First-principles data

Compound	Symmetry	Case	Functional	Ground-state partial charge on zirconium from Bader analysis [e]	Change in Zr Bader charge relative to the perfect crystal [e]
monoclinic zirconium(IV) oxide	P2_1/c	molybdenum incorporated on the zirconium sublattice, charge +2, atom: Zr with 7 O at 2.04 to 2.24 Å, 4.0 Å from the defect	DFT (r2SCAN)	2.67	0.01